When an O vacancy near the interface of ZrO2 on SiO2 on Si(001) (d = 3.7 Å on the amorphous ZrO2 side of interface 3 (second SiO2/ZrO2 interface), coordinated by 3 Zr) is calculated with TASK (remark: one site in one model; shallow levels aren't counted; a lower structure may be missing), the stable charge state at the Si VBM is 2 e and the defect charge state with the Fermi level at the Si conduction band edge is 0.00 e.
We ran HISS on near-interfacial nitrogen vacancy in the Si3N4/Si(111) system (4.5 Å deep in the a-Si3N4 layer measured from interface 1, bonded to 3 Si) (remark: one site in one model; shallow levels aren't counted) and found that its stable charge state at the Si VBM is 1 e and its defect charge state with the Fermi level at the Si conduction band edge is -1 e.
We ran HISS on interstitial hydrogen near the interface between SiO2 and Si(001) (1.2 Å from interface 1 into the Si, q = +1: bonded to 2 Si, q = -1: bonded to 1 Si) (remark: one site in one model; shallow levels aren't counted) and found that its stable charge state at the Si VBM is 1 e and its defect charge state with the Fermi level at the Si conduction band edge is -1 e.
We ran HISS on In-for-Si substitution near the HfO2/Si(001) interface (3.0 Å into the silicon from its upper (001) interface with HfO2 (interface 1)) (remark: one site in one model; shallow levels aren't counted) and found that its stable charge state at the Si VBM is 1 e and its defect charge state with the Fermi level at the Si conduction band edge is -1 e.
When an O vacancy near the interface of Hf0.5Zr0.5O2 on SiO2 on Si(001) (first SiO2/a-Hf0.5Zr0.5O2 interface (no. 2), 1.7 Å inside the Hf0.5Zr0.5O2, site coordination 3 Hf) is calculated with HSE06 hybrid DFT (remark: one site in one model; shallow levels aren't counted; a lower structure may be missing), the stable charge state at the Si VBM is 2 e and the defect charge state with the Fermi level at the Si conduction band edge is 0.00 e.
We ran HISS on interstitial H near the interface of HfO2/SiO2 on Si(001) (4.8 Å into the amorphous HfO2 from interface 2, the first interface of SiO2 with HfO2, bonded to 1 O at charge +1, bonded to 3 Hf at charge -1) (remark: one site in one model; shallow levels aren't counted) and found that its stable charge state at the Si VBM is 1 e and its defect charge state with the Fermi level at the Si conduction band edge is -1 e.